Simulation summary

crystal, symmetry, case, method, result
Cd2Zn2S3Se, P3m1, "+3.6% uniaxial strain along [1-100], other dimensions held", PBEsol, avg. NN distance r_NN 2.428 angstrom; shortest Zn nearest-neighbour distance 2.334 angstrom; maximum distance from Zn to its first-shell neighbors 2.459 angstrom
HfSSe, "P3m1, #156", "[11-20] axis strained by +2%, remaining dimensions unchanged", PBE+D3(BJ), avg. NN distance r_NN 2.583 angstrom; shortest Hf nearest-neighbour distance 2.540 angstrom; maximum distance from Hf to its first-shell neighbors 2.685 angstrom
In4AlP5, R3m, "+2% uniaxial strain along [0001], other dimensions held", PBEsol, avg. NN distance r_NN 2.502 angstrom; shortest P nearest-neighbour distance 2.385 angstrom; maximum distance from P to its first-shell neighbors 2.588 angstrom
Ti2CrN3, "Immm, #71", "(001) in-plane biaxial strain of +1.6%, no out-of-plane cell relaxation", PBEsol, avg. NN distance r_NN 2.076 angstrom; shortest Cr nearest-neighbour distance 2.079 angstrom; maximum distance from Cr to its first-shell neighbors 2.122 angstrom